Simulation summary

According to MACE-MPA-0 (machine-learned potential), cubic intermetallic CaYCuAg [#216] has a volume of 23 Å³/atom.

At the DFT-PBEsol level, 4H-germanium [#194] ((11-20) plane strained biaxially by +3.6%) shows a lowest optical phonon at the zone centre (negative if imaginary) of 47.46 cm⁻¹.

According to AM05, tetragonal intermetallic Hf5Cd [#123] (uniaxially strained by +2% along [100]) has a density of states within about 0.2 eV of the Fermi level of 1.177 states/eV per atom, an energy relative to the unstrained cell of 2.736 meV/atom and a uniaxial stress, positive in tension of 2.077 GPa.

At the DFT-PBEsol level, triclinic SnHfSiGeO7 [#1] (uniaxially strained by -1.2% along [001]) shows a lowest optical phonon at the zone centre (negative if imaginary) of 64.14 cm⁻¹, a mean electronic relative permittivity of 4.322 and a long-wavelength refractive index (mean over directions) of 2.079.

According to DFT-HSE06, rhombohedral tantalum carbide Ta3C2 [#166] has a theoretical band gap of 0.0 eV.

According to DFT-HSE06, tetragonal intermetallic Nb4CoIr3 [#139] has an energy of formation of -0.4 eV/atom.

At the DFT-PBEsol level, LiZrPdIn [F-43m] shows an energy of formation of -0.6 eV/atom.

According to DFT-PBEsol, tetragonal intermetallic TiRhCu2 [#123] has a resistivity times mean free path, ρλ (mean over directions) of 10.63 10⁻¹⁶ Ω m², a resistivity times mean free path, ρλ (in the basal plane) of 8.673 10⁻¹⁶ Ω m², a resistivity times mean free path, ρλ (along c) of 19.40 10⁻¹⁶ Ω m², a Poisson's ratio (Hill average) of 0.373, a longitudinal speed of sound in a polycrystal of 5.400 km/s and a transverse speed of sound in a polycrystal of 2.430 km/s.